First-principles data

tetragonal vanadium cobalt silicide (V$_6$CoSi$_7$) (space group P4/mmm) | HSE06 | ΔH$_f$: -0.3 eV atom⁻¹
trigonal LaPtSbO$_6$ (space group P312) | GGA-PBEsol | ΔH$_f$: -1.9 eV atom⁻¹
tetragonal AgAl$_2$AsSe$_2$ (space group I-4m2) | HSE06 | ΔH$_f$: -0.7 eV atom⁻¹
monoclinic thallium gallium aluminum oxide (TlGaAl$_3$O$_8$) (space group Cm) | LDA (remark: doubtful: it includes the strain energy of another functional's geometry) | ΔH$_f$: -2.5 eV atom⁻¹
BeHg2Se2Te (space group P3m1) | HSE06 | ΔH$_f$: -0.4 eV atom⁻¹
orthorhombic intermetallic TiNb$_{11}$ (space group Cmmm) | HSE06 | ΔH$_f$: 0.0 eV atom⁻¹
Mn3Ni5 (space group Cmmm) | SOGGA (remark: doubtful: it includes the strain energy of another functional's geometry) | ΔH$_f$: 0.0 eV atom⁻¹
K2Ca2SbBi (space group P4mm) | r²SCAN | ΔH$_f$: -0.9 eV atom⁻¹